Simulation summary

Pd3TeS5 [Cm, #8] by rVV10 -> K_0 43 GPa
NbTiSiGe3 [C2, #5] by GGA-PBEsol -> K_0 147 GPa
Y3Ni2Au [P4/mmm, #123] by GGA-PBEsol -> K_0 94 GPa
Na3HF2 [P-3m1, #164] by LDA -> K_0 47 GPa
LaAgTe [P4/nmm, #129] by PET-OMat-S (machine-learned potential) -> K_0 53 GPa
Ga2GeSe [I-42d, #122] by HISS -> K_0 65 GPa
ordered Ba0.25Sr0.75Te [Cmmm, #65] by GGA-PBEsol -> K_0 35 GPa
WPd6Zn [P4/mmm] by GGA-PBEsol -> K_0 212 GPa
GaAl5As6 [C222] by r²SCAN -> K_0 76 GPa
Si6Sn2CGe3 [Fmm2] by HSE -> K_0 80 GPa
AgCuVSO3 [P1, #1] by MACE-MPA-0 (machine-learned potential) -> K_0 30 GPa
Y2Ag2Te [P-6m2] by GGA-PBEsol -> K_0 70 GPa
Mg5ZnS2Te4 [P3m1, #156] by GGA-PBEsol -> K_0 43 GPa
ordered Mg0.25Cd0.5Zn0.25Te [R3m, #160] by MACE-MPA-0 (machine-learned potential) -> K_0 36 GPa
Fe3GaSi2 [P6/mmm, #191] by GGA-PBEsol -> K_0 178 GPa
NaGeAs [P63mc, #186] by GGA-PBEsol -> K_0 37 GPa
ordered AgIn0.5Al0.5OSe [P1, #1] by MACE-MPA-0 (machine-learned potential) -> K_0 34 GPa
YCuNiGe2 [I-4m2, #119] by GGA-PBEsol -> K_0 124 GPa
Ta3Ru [P4/mmm, #123] by PET-OMAD-S (machine-learned potential) -> K_0 216 GPa
AgInTe2 [I-42m, #121] by GGA-PBEsol -> K_0 17 GPa; vs observed: AgInTe2 (chalcopyrite, I-42d): bulk modulus 29.6 GPa
CdLa3O [Pm-3m, #221] by SevenNet-l3i5 (machine-learned potential) -> K_0 59 GPa
Sc2CuGa [P4/mmm, #123] by GGA-PBEsol -> K_0 93 GPa
BaNb2F6 [P-31m, #162] by PET-MAD-S 1.6 (machine-learned potential) -> K_0 79 GPa
TiTaWMo [Cmm2, #35] by PET-OMat-S (machine-learned potential) -> K_0 200 GPa